* monoclinic Sc2GeO5 (C2/c, no. 15): DFT-r2SCAN magnetic moment 0.00 Bohr magnetons per atom